Q: What does rev-vdW-DF2 give for the reaction Rh(CH3C(O)CHC(CH2)O)(acac)2* → Rh(acac)2* + CH3C(O)CHC(CH2)O* on Si-terminated MnP-type RhSi(011) (axes b < a < c) (acac: acetylacetonate) (remark: the barrier may be too low, as DFT didn't follow the whole path; the saddle is mainly another motion than the bond's breaking)?
A: The d(Rh–O) at the transition state for the bond being cleaved is 2.98 Å, the magnitude of the imaginary frequency at the transition state in the rigid-slab approximation is 35 cm⁻¹, the q_Bader(ads) at the TS is -2.62 e and the change in forward activation energy on including zero-point energy is -0.04 eV.

Task: estimate the rev-vdW-DF2 result for the decomposition of adsorbed Rh(hfac)(CO) to adsorbed Rh(CO) and adsorbed hexafluoroacetylacetonate on Rh(211) (hfac: hexafluoroacetylacetonate).
Answer: d(Rh–O) at the transition state for the bond being cleaved 2.25 Å, magnitude of the imaginary frequency at the transition state in the rigid-slab approximation 34 cm⁻¹, q_Bader(ads) at the TS -1.13 e and change in forward activation energy on including zero-point energy -0.04 eV